[r2SCAN+rVV10] CoGaSb2 [P21/c]: magnetic moment = 0.00 μB/atom
[r2SCAN+rVV10] SmBe2ScS5 [Cmc21, No. 36] (remark: 4f moments left out): magnetic moment = 0.00 μB/atom
[HSE06+D3] NdTiTe3 [Pnma, No. 62] (remark: 4f moments left out; the magnetic order is undecided): magnetic moment = 0.21 μB/atom
[r2SCAN+rVV10] AgGeSiTe4 [C2, No. 5]: magnetic moment = 0.00 μB/atom
[r2SCAN+U] In2CrO3 [P63/mcm, No. 193]: magnetic moment = 0.35 μB/atom
[DFT-r2SCAN] ScNi2Pd4 [Cmmm] (remark: the magnetic order is undecided): magnetic moment = 0.26 μB/atom
[r2SCAN+rVV10] MoH2F8 [Cmc21, No. 36]: magnetic moment = 0.00 μB/atom
[DFT-r2SCAN] GaRuNbO6 [P2/c]: magnetic moment = 0.00 μB/atom
[r2SCAN+rVV10] Cu4CrSe5 [R-3m, No. 166] (remark: the magnetic order is undecided): magnetic moment = 0.29 μB/atom
[r2SCAN+rVV10] Cu4WSe5 [I4/mmm, No. 139]: magnetic moment = 0.00 μB/atom
[DFT-r2SCAN] TiMnSi4 [F222]: magnetic moment = 0.00 μB/atom
[DFT-r2SCAN] TlCa3N3 [P4/mmm, No. 123]: magnetic moment = 0.00 μB/atom
[r2SCAN+rVV10] AgZn3ScSe5 [Pmn21, No. 31]: magnetic moment = 0.00 μB/atom
[DFT-r2SCAN] Sc3WN5 [P-1, No. 2]: magnetic moment = 0.00 μB/atom
[r2SCAN+U] Cr3Ti5O16 [Cm, No. 8]: magnetic moment = 0.25 μB/atom
[DFT-r2SCAN] RaAt2 [Fm-3m, No. 225]: magnetic moment = 0.00 μB/atom
[DFT-r2SCAN] Ni3Pd4 [I4/mmm]: magnetic moment = 0.58 μB/atom
[r2SCAN+rVV10] tantalum trisulphide [P21/m, No. 11]: magnetic moment = 0.00 μB/atom
[DFT-r2SCAN] Sc2Be2C2S [R-3m, No. 166]: magnetic moment = 0.00 μB/atom
[DFT-r2SCAN] La5Mn3N8 [Pmmm]: magnetic moment = 0.00 μB/atom
[r2SCANh] Zn2HfGeW2O12 [Pnc2, No. 30]: magnetic moment = 0.00 μB/atom
[r2SCAN+rVV10] Hg2GeBi4 [I4/mmm]: magnetic moment = 0.00 μB/atom
[DFT-r2SCAN] MnNiCu2Al4 [R-3m, No. 166]: magnetic moment = 0.53 μB/atom
[r2SCAN+rVV10] BiHg3SeS3Br [Pm, No. 6]: magnetic moment = 0.00 μB/atom